{"compound": "monoclinic O2Zr", "space_group": "P21/c, no. 14", "system": "manganese at the zirconium position (Mn_Zr), charge -2, spin 5/2, about C1 symmetry, nucleus: Zr with 7 O at 1.97 to 2.33 Å, 3.85 Å from the atom with the most spin", "method": "PBEsol on HSE06 geometries", "remark": "not checked against measurements", "quadrupole interaction constant eQV_zz/h for zirconium-91 [MHz]": -21.7}